Calculated properties

1. TaV5Rh2 in P-4m2: SOGGA11 density of states within about 0.4 eV of the Fermi level 0.976 states/eV per atom
2. orthorhombic SrMg5In2 in No. 71: BEEF-vdW density of states within about 0.4 eV of the Fermi level 0.408 states/eV per atom
3. AlSb in P42/mnm, (100) surface, 18.7 Å film: DFT-PBEsol mean distance to the nearest neighbour 2.649 Å, distance between the film's outermost nuclei 14.81 Å, shortest distance between two atoms 2.599 Å
4. hexagonal Sc6FeSe2(10-10) surface in No. 189, 6.3 Å thick film: DFT-HSE06 work function 3.14 eV
5. SrAuIn in Pnma, (100) surface, 3.8 Å film: r2SCAN+SOC (remark: doubtful: it includes the strain energy of another functional's geometry) surface energy 0.83 J/m2
6. triclinic ScSeS in No. 2: DFT (LDA) (remark: doubtful: it includes the strain energy of another functional's geometry) energy of formation -1.68 eV/atom
7. monoclinic BiSb11Te12 in No. 12, well-separated dopants: DFT (LDA) (remark: doubtful: it includes the strain energy of another functional's geometry) interaction energy of the pair (negative for attraction) -0.008 eV
8. hexagonal Ni6In2SnSb in No. 187: vdW-DF-cx density of states within about 0.4 eV of the Fermi level 0.608 states/eV per atom